{"compound": "orthorhombic SnSiP3", "space_group": "Pnma", "system": "conduction-band electrons", "method": "HSE06 + spin-orbit coupling", "peak relaxation-time-normalized power factor at 600 K [×10¹⁰ W/(m K² s)]": 0.0037, "peak relaxation-time-normalized power factor at 900 K [×10¹⁰ W/(m K² s)]": 0.054}
{"compound": "orthorhombic calcium zirconium trioxide", "space_group": "Cmcm", "method": "DFT (r2SCAN)", "phonon cutoff frequency [cm⁻¹]": 720, "mean phonon frequency [cm⁻¹]": 333, "ΘD from the first moment of the phonon DOS [K]": 639, "maximum phonon gap [cm⁻¹]": 0, "zero-point energy [meV/atom]": 62.0, "heat capacity per unit mass at constant volume and 298 K [kJ/(kg K)]": 0.552}
{"compound": "tetragonal CsZn4As3", "space_group": "P4/mmm", "system": "at 300 K", "method": "DFT (r2SCAN)", "median group velocity vg of the heat carriers in the direction of maximum thermal conductivity [km/s]": 1.5, "median lifetime of phonons carrying heat along the best-conducting direction [ps]": 5.4}
{"compound": "triclinic NaGdCl4", "space_group": "P-1", "method": "r2SCAN+rVV10", "vib. free energy (50 K) [meV/atom]": 27, "vib. free energy (100 K) [meV/atom]": 22, "vib. free energy (200 K) [meV/atom]": 0.0, "vib. free energy (298 K) [meV/atom]": -33, "vib. free energy (600 K) [meV/atom]": -178, "vib. free energy (1000 K) [meV/atom]": -429}